Computed values

a-Si₃N₄ (NH₂ areal density = 4.3 nm⁻², NH areal density = 4.3 nm⁻²), etch step (*N)2(*NH)Si(NH2) + HF(g) + HF(g) → (*N)(*NH)SiF(NH2) + *NH + HF(g) (HF breaking the Si-N back bond (to *N), with a second HF as the proton's relay), Si center with Si-N distances of 1.71, 1.71, 1.81 and 1.85 Å before reaction, 1.81 Å bond cleaved, 1.16 nm² simulation cell by transition-state theory on RPBE//r2SCAN+rVV10 (remark: r2SCAN+rVV10 missed its lab check on barriers; a higher saddle may lie on the way; a proton is already shared or passed in the adsorbed state; its edge-sharing tetrahedra may be unusually reactive; one patch of a glass that a learned potential made; one site of one small amorphous model; the surface is metastable, as it has a lower form) => base-10 logarithm of the first-order rate constant in s⁻¹ for reaction of the adsorbed reactant at 25 °C -16.4, base-10 logarithm of the first-order rate constant in s⁻¹ for reaction of the adsorbed reactant at 250 °C -4.0, base-10 logarithm of the first-order rate constant in s⁻¹ for reaction of the adsorbed reactant at 600 °C 2.7
interstitial O near the interface of amorphous Al2O3 on amorphous SiO2, 5.5 Å into the amorphous Al2O3 from interface 2, bonded to 1 O at charge +2, bonded to 2 Al at charge -2 by HSE06 (remark: one site in one model; a metastable level; the defect moves or rebonds away from this site; not converged with the cell's size; its depth differs with its charge; this method missed its lab check) => ε_vert(-1→-2) − E_VBM(a-Al₂O₃) 3.49 eV, E_rel (q: -1 → -2, after the vertical transition) 1.64 eV, ε_vert(-2→-1) − E_VBM(a-Al₂O₃) 0.49 eV, E_rel (q: -2 → -1, after the vertical transition) 1.36 eV, 1D configuration coordinate offset ΔQ, charge states -1/-2 3.2 amu^½ Å